Calculated properties

Q: What does r2SCAN meta-GGA give for a two-dimensional crystal of CdSnSeTe (-1% in-plane biaxial strain) (remark: doubtful)?
A: The electron affinity χ is 4.44 eV.

Q: What does PET-OMat-S (machine-learned potential) give for cubic AuCuSb (F-43m, #216)?
A: The average volume per atom is 21.1 Å³ per atom.